## cubic TiN in F4̄3m
hybrid DFT (HSE06) results
remark: doubtful: it includes the strain energy of another functional's geometry
energy relative to the rock-salt phase: 300.0 meV per atom

## B2 MgO
LAK results
remark: doubtful: it includes the strain energy of another functional's geometry
energy relative to the rock-salt phase: 853.7 meV per atom

## SrTe in P63/mmc
r²SCANh results
remark: doubtful: it includes the strain energy of another functional's geometry
energy relative to the rock-salt phase: 63.72 meV per atom

## cubic RbI in F4̄3m
RPA@r²SCAN results
energy relative to the rock-salt phase: 152.6 meV per atom

## NiAs-type BaO in P6₃/mmc, started as P63/mmc
PET-MAD-S 1.6 (machine-learned potential) results
energy relative to the rock-salt phase: 21.37 meV per atom

## SrO in P63/mmc, started as P63/mmc
RPA@r²SCAN results
energy relative to the rock-salt phase: 95.93 meV per atom